First-principles data

Compound; System; Method; Remark; Result
amorphous-phase Ga2O3; "Ga atom (bonded to 4 O; 3.90 Å from the defect) at an O vacancy (charge 0; the missing O was bonded to 3 Ga; nearest metals Ga at 1.6 Å, Ga at 1.7 Å, Ga at 1.8 Å, Ga at 3.2 Å and Ga at 3.4 Å)"; r2SCAN; "such values missed their lab check; a learned potential made the glass"; "⁷¹Ga quadrupolar coupling constant C_Q -19.3 MHz; quadrupolar asymmetry parameter η_Q 0.81"
amorphous Ga-Zn oxide (Ga:Zn = 5:1); "Ga atom (bonded to 4 O; to 5 O without the defect; 2.02 Å from the defect) at an O vacancy (charge 0; the missing O was bonded to 3 Ga; nearest metals Ga at 1.4 Å, Ga at 1.6 Å, Ga at 2.0 Å, Ga at 2.8 Å and Zn at 3.1 Å)"; HSE06 on r2SCAN geometries; "such values missed their lab check; a learned potential made the glass"; ⁷¹Ga quadrupolar coupling constant C_Q 16.0 MHz
a-InGaZnO (In:Ga:Zn = 1:4:1); "Ga atom (bonded to 4 O; 3.13 Å from the defect) at an O vacancy holding one H (charge +1; as H on metal; the missing O was bonded to 2 Ga; nearest metals Ga at 1.8 Å, Ga at 2.4 Å, Zn at 2.7 Å, Ga at 2.9 Å and Zn at 3.0 Å)"; LAK on r2SCAN geometries; "such values missed their lab check; a learned potential made the glass"; ⁷¹Ga quadrupolar coupling constant C_Q -22.9 MHz
amorphous Ga-Zn-O with Ga:Zn = 2:1; "Ga atom (bonded to 4 O; to 5 O without the defect; 3.43 Å from the defect) at interstitial H (charge +1; as a hydroxyl; nearest metals Ga at 2.5 Å, Ga at 2.6 Å, Ga at 2.7 Å, Zn at 2.9 Å and Ga at 2.9 Å)"; HSE06 on r2SCAN geometries; "such values missed their lab check; a learned potential made the glass; includes a lasting rearrangement of the glass"; ⁷¹Ga quadrupolar coupling constant C_Q 10.4 MHz
amorphous In-Ga-O with In:Ga = 1:5; "Ga atom (bonded to 4 O; to 5 O without the defect; 2.28 Å from the defect) at an O vacancy holding one H (charge +1; as H on metal; the missing O was bonded to 1 In and 2 Ga; nearest metals Ga at 1.7 Å, In at 2.1 Å, Ga at 2.3 Å, Ga at 3.2 Å and Ga at 3.4 Å)"; HSE06 on r2SCAN geometries; "such values missed their lab check; a learned potential made the glass"; ⁷¹Ga quadrupolar coupling constant C_Q 23.2 MHz